DFT results

With HSE06 hybrid DFT, we obtain for monoclinic CsK₂InO₃ (C2/m, monoclinic) a theoretical band gap of 3.55 eV.
Calculations on Tm(OH)2Cl (Pnma) with r²SCAN+rVV10 yield a mean electron effective mass of 1.00 m_e.
With r2SCAN meta-GGA, we obtain for tetragonal La₂PtAu₃Ga₄ (P4̄m2, tetragonal) a reflectance (450 nm) of 46 %, a reflectance (550 nm) of 59 %, a reflectance (633 nm) of 59 % and a reflectance (650 nm) of 60 %.
Calculations on Mn2ZrAl (Fm-3m) with r2SCAN meta-GGA yield a plasma frequency of 4.97 eV, a rms Fermi velocity of 4.48 ×10⁵ m/s, a resistivity times mean free path of 9.23 ×10⁻¹⁶ Ω m² and a spin polarisation of current of 4 %.